DFT results

LiMgCl2Br (space group P21/m), neutral Li vacancy, 30-atom cell, from the pure elements
functional: DFT-PBEsol
remark: doubtful
formation energy: 4.5 eV

Sr4Ca3Au2 (space group C2/m), neutral interstitial N atom, supercell size: 27 atoms
functional: DFT-HSE06
density of states within about 0.4 eV of the Fermi level: 0.667 states/eV per atom

TlMo2O2Cl7 (space group Pmmn), neutral vacancy on the Cl sublattice (site 1 of 3), supercell size: 24 atoms
functional: r2SCAN+rVV10
net spin moment of the cell: 3 μB
largest spin moment on one atom: 0.825 μB

ordered MgS0.25Te0.75 (space group Pmn21), substitutional Se on the S site, 1-in-4 replacement
functional: DFT-r2SCAN
substitution energy: 0.3 eV